Calculations on an In atom (with a share of the trapped electrons; neighbours O at 2.16, 2.23, 2.32 and 2.39 Å; nearest metal Ga at 3.30 Å; 3.45 Å from the defect) at interstitial H (charge -1; as a hydroxyl; nearest metals Ga at 2.4 Å, Ga at 2.5 Å, Ga at 2.7 Å, In at 2.8 Å and Ga at 2.9 Å) in amorphous InGaZnO4 with LAK on r2SCAN geometries (remark: such values missed their lab check, which had only other elements; a learned potential made the glass; it may ionize in a larger cell; metals trap two of the electrons, and in HSE06 such forms are almost never as stable as charge +1) yield a quadrupole coupling C_Q of ¹¹⁵In of -226 MHz and a field-gradient asymmetry η of 0.19.